First-principles data

Within r2SCAN, an interstitial Br atom (Br_i) in Ti2N (P42/mnm, no. 136) (most stable site, Br next to 8 Ti and 4 N) is found to have a shortest Br-Ti distance of 2.34 Å, a shortest Br-N distance of 2.70 Å and a distance of Br from the nearest ideal Ti site of 1.93 Å.

The F-N pair (F_O–N_O) in m-ZrO2 (charge -1, spin 1/2, on the O site with 4 Zr at a mean 2.21 Å and the O site with 3 Zr at a mean 2.09 Å, about C1 symmetry, nucleus: N with 4 Zr at 2.11 to 2.22 Å, part of the defect, 4.58 Å from the atom with the most spin) was studied in HSE06, where its principal ¹⁴N hyperfine value (smallest in size) equals 0.03 MHz, its principal ¹⁴N hyperfine value (middle in size) equals 0.09 MHz, its principal ¹⁴N hyperfine value (largest in size) equals 0.25 MHz and its core-polarization part of the isotropic ¹⁴N hyperfine coupling equals -0.02 MHz.

the second intermediate in the aqueous cleavage of the Si-O bond of Si(OH)3-OB(OH)2 (a cluster model of borosilicate glass) by HF2⁻ with NH4⁺ (3 further explicit waters, etchant at 1 mol/L, its parts already together, associative path; at this point: adduct) was studied in B3LYP-D4/C-PCM, where its Si-O distance (bond to the leaving group) equals 1.983 Å, its Si-F distance (new bond) equals 1.677 Å and its angle between the new bond and the bond to the leaving group equals 179 degrees.

Within HSE06 (partly with r2SCAN force constants) + T-matrix and Boltzmann transport, an As-on-O substitution (As_O) in baddeleyite-type HfO2 (threefold O site, charge +1, As relaxed off the site, like an interstitial beside a vacancy, no free-carrier scattering, 1e20 defects/cm³, 300 K, relaxation-time approximation) (remark: the same calculation in r2SCAN missed its lab check on dopants that give free carriers; the defect's scattering is probably a little low; the host's anharmonic force constants fit less well than usual) is found to have a phonon frequency (below which 50% of the heat is carried) of 2.2 THz and a phonon mean free path (below which 50% of the heat is carried) of 27 nm.

the reaction Ru(chd)(CO)3* → Ru(chd)(CO)2* + CO* on Ru(10-15) precovered with 5.9 CO per nm² (1.69 nm² cell, chd: 1,3-cyclohexadiene) was studied in rev-vdW-DF2 (remark: this method missed its lab check on clean surfaces' barriers; any barrier to entering the layer is left out), where its energy of the transition state relative to the gas-phase reactant equals -3.77 eV.

Within LAK with a full core hole on r2SCAN geometries, an O atom (neighbours Zn at 1.91 Å (which has 4 O), In at 2.09 Å (6 O), In at 2.10 Å (6 O)) in amorphous ternary oxide containing indium and zinc in a mole ratio of 1 to 2 (defect-free, quenched sample 5, 1 eV broadening, energy scale calibrated to ZnO's measured peak) (remark: such values missed their lab check; a learned potential made the glass) is found to have an onset of the O K-edge absorption (where the cross-section reaches 0.25 Mb) of 531.43 eV, a centroid of the O K-edge absorption (over 528 to 548 eV) of 538.14 eV, a peak energy of the O K-edge absorption (1st of 2 peaks) of 533.1 eV and a peak energy of the O K-edge absorption (2nd of 2 peaks) of 536.2 eV.

Within one-shot HSE06 on r2SCAN+rVV10 orbitals and geometries, a free-standing (111) film of 6 cation layers cut from monoclinic (P21/c) Hf0.5Zr0.5O2 (Hf and Zr in alternate planes, bare, doped with 2 La for Hf and 1 O vacancy per 49 Å² cell, dopants in the middle layers) (remark: not checked against measurements) is found to have a solution energy (taking up hexagonal La2O3 and giving off monoclinic HfO2) of 0.791 eV per La.

Within r2SCAN, ZnTe (F-43m) (in shear on (111) along [-1-12], other stresses relaxed) is found to have a volume change (at 21% shear strain) of -0.3 %, a volume change (at 24.5% shear strain) of -0.3 %, a volume change (at 28% shear strain) of -0.2 %, a volume change (at 31.5% shear strain) of 0.3 %, a volume change (at 33.2% shear strain) of 0.8 % and a volume change (at 35% shear strain) of 2.0 %.

Interstitial Br in OsAl (Pm-3m) (under 1 bar of Br2, if no compound forms) was studied in r2SCAN+rVV10 on rescaled r2SCAN geometries (remark: not checked against measurements; the small cell strains the interstitial, raising its energy), where its log10 of the solubility in Br atoms per host atom (100 °C) equals -115.7, its log10 of the solubility in Br atoms per host atom (400 °C) equals -66.4 and its log10 of the solubility in Br atoms per host atom (800 °C) equals -43.5.

Au self-diffusion along the Σ5 (001) twist grain boundary in fcc Au was studied in r2SCAN (remark: this method missed its lab check; may depend on the cell's width), where its activation energy in the easiest direction minus the bulk's equals -0.51 eV.

A Bi-on-Sn substitution (Bi_Sn) in rutile SnO2 (charge 0, spin 1/2, about D2h symmetry, nucleus: Sn with 6 O at 2.04 to 2.07 Å, 3.76 Å from the atom with the most spin, mean of 4 alike) was studied in PBEsol on HSE06 geometries, where its net spin on the atom (in its Voronoi cell) equals 0.004 electrons.

Within r2SCAN, interstitial Be at the perfect screw dislocation in Si (Fd-3m, no. 227) (Burgers vector 1/2⟨110⟩, line along ⟨110⟩, core structure: glide set, reconstructed with a double period, one defect per 15.4 Å of line) (remark: not checked against measurements) is found to have a transition level above the bulk valence band (+2/+1, in the bulk) of 0.14 eV and a transition level above the bulk valence band (+1/0, in the bulk) of 0.55 eV.